First-principles data

formula  space group  method  optical absorption per unit volume of a small spherical particle in water between 400 and 700 nm [μm²/μm³]  optical absorption per unit volume of a small spherical particle in water between 700 and 1350 nm [μm²/μm³]
PdPt2Au8  C2/m  r²SCAN  20  5.0
monoclinic Y2Ru2Si2C  C2/m  r²SCAN  14  5.8
orthorhombic TiPd2Au  Pmmn  r²SCAN  9.4  3.5
orthorhombic NbNi6Sb  Pmm2  r²SCAN  11  4.0